HgZrPd intermetallic (P4/nmm) by GGA-PBEsol → theoretical band-gap energy 0.00 eV
Ta3Cr (P4/mmm) by GGA-PBEsol → volume 16.0 Å3/atom
indium monosulfide (InS) (R3m) by r²SCAN+D3(BJ) → wavenumber of the lowest-lying optical phonon at the Brillouin zone centre (negative if imaginary) 47.66 1/cm, Tr(κL)/3 at 300 K 11.89 W m⁻¹ K⁻¹, κph(300 K) perpendicular to the c axis 16.79 W m⁻¹ K⁻¹, lattice contribution to the c-axis thermal conductivity at 300 K 2.081 W m⁻¹ K⁻¹, mean phonon thermal conductivity κph at 300 K, excluding phonon-isotope scattering 11.99 W m⁻¹ K⁻¹
Mg₅TiAl₂ intermetallic (C222) by SCAN → theoretical band-gap energy 0.00 eV
Cs₂Cu₂Cl₂IBr (Amm2) by r²SCAN → crystal density 4.345 g/cc, average distance from each atom to its closest neighbor 2.690 Å, lattice parameter a 7.498 Å, b 4.385 Å, cell length c 15.59 Å, mean bond length at the Br site for 2-fold coordination 2.485 Å
Ba₂SrSnO (barium strontium tin oxide) (P4/mmm) by MACE-MPA-0 (machine-learned potential) → volume 31.6 Å3/atom
YGa₂Si₂ (yttrium gallium silicide) (C2/m) by r²SCAN → E_form -0.21 eV/atom
NaScS2 (P-3m1) by LDA → second-order elastic constant C33 115.9 GPa, second-order elastic constant C44 30.37 GPa, Voigt-Reuss-Hill Poisson ratio ν_VRH 0.247, longitudinal sound velocity vl (polycrystalline) 6.301 km/s, transverse wave speed cT in a polycrystalline solid 3.651 km/s, Debye characteristic temperature from elastic data 450.9 K